First-principles data

crystal; symmetry; functional; remark; result
rock-salt SnP; Fm-3m; r²SCAN; without LO-TO splitting; highest phonon wavenumber at q = 0 (without LO–TO splitting) 115 cm-1
Nb₂Mo₂SSe₇; P3m1; LDA; doubtful; density of electronic states g(E) within roughly 0.4 eV on either side of the Fermi level 0.385 states/eV per atom